Simulation summary

compound, space group, system, theory, remark, "relaxation energy (charge +3, from the geometry of charge +2) [eV]", "Huang Rhys factor (charge +3, from the geometry of charge +2)", "effective phonon energy (charge +3, along the +3/+2 configuration coordinate) [meV]", "relaxation energy (charge +2, from the geometry of charge +3) [eV]", "Huang Rhys factor (charge +2, from the geometry of charge +3)", "effective phonon energy (charge +2, along the +3/+2 configuration coordinate) [meV]"
monoclinic HfO2, P21/c, "vacancy of O next to interstitial H, on the O site with 3 Hf neighbours at a mean 2.08 Å, net spin 0 μB at charge +3 and 1 μB at charge +2", DFT-HSE06, one charge is never the lowest (negative U); the pair isn't bound at some charges; such values missed their lab check, 1.27, 43, 25, 1.26, 42, 26